Calculated properties

Crystal & Case & Theory & Remark & Free surface segregation energy, bulk TiSi$_2$ substitutional site → TiSi$_2$ fracture surface (negative when surface-bound) [eV] \\
\hline
Mn substituting for Si at the coincidence interface of C54 TiSi2(001) with Si-terminated 3C-SiC(111) & one solute in every 0.59 nm², 3:7 surface cells coincident, 10.7° twist, SiC lattice strained by 1.6% and 1%, axes ordered from a (shortest) to c (longest) & r2SCAN & not checked against measurements; an idealized interface, with no sites tried inside the SiC & -1.85 \\
Cl substituting for Si at the metastable form of the coincidence interface of C54 TiSi2(001) with N-terminated wurtzite AlN(000-1) & one solute atom per 0.79 nm², matched at 4:9 surface cells, rotated by 0.1°, AlN strained by 2.5% and 1.9%, with a the shortest axis and c the longest & r2SCAN & not checked against measurements; an idealized interface, with no sites tried inside the AlN; the clean interface may be only metastable; the conductor would break within itself first & -3.80 \\